Computed values

Crystal & Space group & Functional & Result \\
\hline
intermetallic Ta$_3$WMn$_4$ & Pmmm, No. 47 & DFT-r2SCAN & interband ε2 (0.5 eV) 15; interband ε2 (0.75 eV) 12; interband ε2 (1 eV) 17; interband ε2 (1.25 eV) 22; interband ε2 (1.5 eV) 30; interband ε2 (2 eV) 36 \\
La3RhSn3 & C2/m & DFT-r2SCAN & mean Bader basin volume (La) 25.4 Å³; mean Bader basin volume (Rh) 25.6 Å³; mean Bader basin volume (Sn) 33.0 Å³ \\